amorphous InGaZnO4 of low density (5.53 g/cm³), O atom (bonded to 2 Ga and 1 Zn; 2.92 Å from the defect) at interstitial H (charge -1; as a hydroxyl; nearest metals Zn at 2.6 Å, In at 2.8 Å, Ga at 2.9 Å, Ga at 2.9 Å and In at 3.1 Å) by DFT-r2SCAN (remark: such values missed their lab check; a learned potential made the glass; it may ionize in a larger cell; metals trap two of the electrons, and in HSE06 such forms are almost never as stable as charge +1) → quadrupole coupling C_Q of ¹⁷O -5.21 MHz, field-gradient asymmetry η 0.38
In-Ga-Zn oxide (amorphous, 2:1:1 metal atomic ratio), O atom (bonded to 2 In and 1 Zn; 3.81 Å from the defect) at interstitial H (charge -1; as a hydroxyl; nearest metals Ga at 2.4 Å, Zn at 2.6 Å, Ga at 2.6 Å, Ga at 2.6 Å and In at 2.9 Å) by HSE06 on r2SCAN geometries (remark: such values missed their lab check; a learned potential made the glass; the structure isn't a minimum in HSE06; metals trap two of the electrons, and in HSE06 such forms are almost never as stable as charge +1; includes a lasting rearrangement of the glass) → quadrupole coupling C_Q of ¹⁷O 5.40 MHz